Calculated properties

a-InGaZnO₄ (low density, 5.53 g/cc), Ga atom (bonded to 4 O; 2.99 Å from the defect) at an O vacancy (charge +2; the missing O was bonded to 2 In and 1 Ga; nearest metals In at 2.5 Å, Ga at 3.0 Å, In at 3.0 Å, Zn at 3.1 Å and In at 3.3 Å) / LAK on r2SCAN geometries (remark: such values missed their lab check; a learned potential made the glass) / quadrupole coupling C_Q of ⁷¹Ga: -27.4 MHz